Simulation summary

Hf2CrN3 (space group I4/mmm), (001) surface plane, 13.1 Å film by r2SCAN → vacuum work function 2.1 eV
SrCaZr2N4 (space group Imma) by r2SCAN → ρ_calc 5.450 g/cc, average nearest-neighbor distance 2.329 Å, a-axis lattice constant 6.762 Å, b lattice parameter 9.614 Å, length of lattice vector c 6.863 Å, average distance between Ca and its 6 nearest neighbours 2.540 Å